substitutional Cl on Mo sites at the (103)[010] symmetric tilt grain boundary of C11b-MoSi2, one solute atom per 0.99 nm²
functional: r²SCAN
remark: not checked against measurements
surface segregation energy from a substitutional site in bulk MoSi2, solute at its most stable site on either fracture surface (negative if bound): -7.00 eV

Ti substituting for Mo at the coincidence interface of tetragonal MoSi2(110) with bcc Ta(110), one solute atom per 1.06 nm², matched at 3:7 surface cells, rotated by 24.7°, Ta strained by 1.4% and -3.1%
functional: r²SCAN
remark: not checked against measurements; an idealized interface, with no sites tried inside the Ta; the conductor would break within itself first
segregation energy to the Ta free surface created by fracture, relative to a substitutional solute in bulk MoSi2 (negative if bound): 1.53 eV